First-principles data

transition-state theory on optB88-vdW//r2SCAN+rVV10 run on bare W(110), (cyclopentadienyl)trimethoxohafnium adsorbed, 1.13 nm² cell (remark: not checked against measurements) finished: Arrhenius activation energy of molecular desorption at 250 °C = 3.29 eV, log10 k_des (k_des in s⁻¹) for desorption of the intact molecule at 150 °C = -16.0, log10 k_des (k_des in s⁻¹) for desorption of the intact molecule at 250 °C = -8.5, log10 k_des (k_des in s⁻¹) for desorption of the intact molecule at 350 °C = -3.5, log10 k_des (k_des in s⁻¹) for desorption of the intact molecule at 450 °C = 0.2